Computed values

AlOs (Pm-3m, no. 221), vacancy-assisted yttrium migration, on Os's site, paired with a vacancy of Os | r2SCAN (remark: this method missed its lab check; an upper bound) | Q at fixed vacancy concentration 2.52 eV
niobium carbide (Fm-3m, no. 225), vacancy-assisted antimony migration, on Nb's site, paired with a vacancy of Nb | optB86b-vdW on r2SCAN geometries (remark: the same calculation in r2SCAN missed its lab check) | Q at fixed vacancy concentration 4.82 eV
RuAl (Pm-3m), Ge migration by the vacancy mechanism, starting from Ge on Ru's site and a vacancy of Ru, whose lowest pair has Ge moved to Al's site | optB86b-vdW on r2SCAN geometries (remark: the same calculation in r2SCAN missed its lab check; an upper bound) | Q at fixed vacancy concentration 1.73 eV
dititanium nitride (P4_2/mnm, no. 136), vacancy-assisted potassium migration, on Ti's site, paired with a vacancy of Ti | RPBE on r2SCAN geometries (remark: the same calculation in r2SCAN missed its lab check) | Q at fixed vacancy concentration 1.54 eV
RuTi (Pm-3m), Mn migration by the vacancy mechanism, on Ti's site, paired with a vacancy of Ti | optB86b-vdW on r2SCAN geometries (remark: the same calculation in r2SCAN missed its lab check; may not be converged with the cell's size; an upper bound; a lower path may be missing) | Q at fixed vacancy concentration 2.81 eV
niobium diboride (P6/mmm, no. 191), vacancy-assisted silver migration, on Nb's site, paired with a vacancy of Nb | r2SCAN (remark: this method missed its lab check; the ideal crystal is unstable in this method; an upper bound) | Q at fixed vacancy concentration 5.35 eV
TiC (Fm-3m), K migration by the vacancy mechanism, on Ti's site, paired with a vacancy of Ti | RPBE on r2SCAN geometries (remark: the same calculation in r2SCAN missed its lab check; an upper bound; a lower path may be missing) | Q at fixed vacancy concentration 0.59 eV
zirconium carbide (Fm-3m, no. 225), vacancy-assisted rhodium migration, on C's site, paired with a vacancy of C | optB86b-vdW on r2SCAN geometries (remark: the same calculation in r2SCAN missed its lab check) | Q at fixed vacancy concentration 2.39 eV
hafnium carbide (Fm-3m, no. 225), vacancy-assisted tin migration, on Hf's site, paired with a vacancy of Hf | r2SCAN (remark: this method missed its lab check; a lower resting form isn't counted; a lower path may be missing) | Q at fixed vacancy concentration 4.18 eV
niobium nitride (P-6m2, no. 187), vacancy-assisted palladium migration, on Nb's site, paired with a vacancy of Nb | RPBE on r2SCAN geometries (remark: the same calculation in r2SCAN missed its lab check) | Q at fixed vacancy concentration 1.91 eV
NbAl3 (I4/mmm), Rh migration by the vacancy mechanism, on Al's site, paired with a vacancy of Al | r2SCAN (remark: this method missed its lab check) | Q at fixed vacancy concentration 1.91 eV
ZrN (Fm-3m), La migration by the vacancy mechanism, on Zr's site, paired with a vacancy of Zr | optB86b-vdW on r2SCAN geometries (remark: the same calculation in r2SCAN missed its lab check) | Q at fixed vacancy concentration 4.20 eV
iridium monosilicide (Pnma, no. 62), vacancy-assisted calcium migration, on Si's site, paired with a vacancy of Si, axes b < a < c | RPBE on r2SCAN geometries (remark: the same calculation in r2SCAN missed its lab check; the whole cell distorts, so it may depend on the cell's size; may not be converged with the cell's size; an upper bound) | Q at fixed vacancy concentration 0.32 eV
dinickel silicide (Pnma, no. 62), vacancy-assisted cadmium migration, on Ni's site, paired with a vacancy of Ni, axes b < a < c | RPBE on r2SCAN geometries (remark: the same calculation in r2SCAN missed its lab check) | Q at fixed vacancy concentration 0.92 eV
Al3Ni2 (P-3m1, no. 164), vacancy-assisted lanthanum migration, on Al's site, paired with a vacancy of Al | RPBE on r2SCAN geometries (remark: the same calculation in r2SCAN missed its lab check) | Q at fixed vacancy concentration -0.27 eV
AlIr (Pm-3m, no. 221), vacancy-assisted tungsten migration, on Ir's site, paired with a vacancy of Ir | RPBE on r2SCAN geometries (remark: the same calculation in r2SCAN missed its lab check; may not be converged with the cell's size; a structure wasn't relaxed in its final electronic state; an upper bound) | Q at fixed vacancy concentration 4.70 eV